We ran binary-encounter-Bethe (BEB) theory on Hartree-Fock orbitals with an ωB97M-V threshold on gaseous HfF(NMe2)3 (name: tris(dimethylamido)fluorohafnium) (remark: not checked against measurements; Hartree-Fock's electronic state may differ from DFT's) and found that its ionization rate constant K$_{iz}$ for Maxwellian electrons at T$_{e}$ = 2 eV is 7.7e-16 m³/s, its ionization rate constant K$_{iz}$ for Maxwellian electrons at T$_{e}$ = 3 eV is 5.4e-15 m³/s, its ionization rate constant K$_{iz}$ for Maxwellian electrons at T$_{e}$ = 5 eV is 3.3e-14 m³/s and its ionization rate constant K$_{iz}$ for Maxwellian electrons at T$_{e}$ = 10 eV is 1.8e-13 m³/s.
When gaseous Mg(NCO)2 (name: bis(isocyanato)magnesium) is calculated with binary-encounter-Bethe (BEB) theory on Hartree-Fock orbitals with an ωB97M-V threshold (remark: not checked against measurements), the ionization rate constant K$_{iz}$ for Maxwellian electrons at T$_{e}$ = 2 eV is 2.2e-16 m³/s, the ionization rate constant K$_{iz}$ for Maxwellian electrons at T$_{e}$ = 3 eV is 1.9e-15 m³/s, the ionization rate constant K$_{iz}$ for Maxwellian electrons at T$_{e}$ = 5 eV is 1.2e-14 m³/s and the ionization rate constant K$_{iz}$ for Maxwellian electrons at T$_{e}$ = 10 eV is 6.7e-14 m³/s.